DFT results

DFT-r2SCAN predicts that Ru at the coincidence interface of Rh(111) with N-terminated WC-type TaN(0001) (most stable site, one solute atom per 1.00 nm², matched at 16:13 surface cells, rotated by 13.9°, TaN strained by 1.5% and 1.5%) (remark: an idealized interface, with no sites tried inside the TaN) has a smallest Ru-Rh spacing around the Ru solute of 2.64 Å, a Bader charge of the Ru solute of 0.28 e, a Hirshfeld-partitioned magnetic moment of solute Ru of 0.00 μ_B and a Voronoi volume of the Ru solute of 13.4 Å³.